Simulation summary

| Compound | Space group | Case | Method | Remark | Result |
|---|---|---|---|---|---|
| trigonal Ga₂Cu₂YLa | P3̄m1 | on the lattice of LaYCu2Si2 | PBEsol | - | density of states within about 0.2 eV of the Fermi level 0.921 states/eV per atom; Drude plasma energy (mean over directions) 4.313 eV; Drude plasma energy (in the basal plane) 4.494 eV; Drude plasma energy (along c) 3.926 eV; resistivity times mean free path, ρλ (mean over directions) 10.97 10⁻¹⁶ Ω m²; resistivity times mean free path, ρλ (in the basal plane) 10.46 10⁻¹⁶ Ω m² |
| trigonal AgLaSeS | P3m1 | - | HSE06 | without LO-TO splitting | highest zone-center phonon 296 cm-1 |